Formula	Symmetry	System	Method	Remark	Energy of formation [eV]
K2TaNbO6	Fm-3m, no. 225	neutral K monovacancy, relative to the pure elements, supercell of 40 atoms	GGA-PBEsol	-	4.4
Al2B3N5	Cm, no. 8	neutral N monovacancy (site 1 of 5), relative to the pure elements, supercell of 30 atoms	r2SCAN+rVV10	doubtful: it includes the strain energy of another functional's geometry	5.8
IrSeTe	R3, no. 146	neutral Se monovacancy (site 2 of 2), relative to the pure elements, supercell of 24 atoms	PET-OMat-S (machine-learned potential)	-	1.3
ZrTaSi2	R-3m, no. 166	neutral Si monovacancy, relative to the pure elements, supercell of 28 atoms	GGA-PBE	-	1.5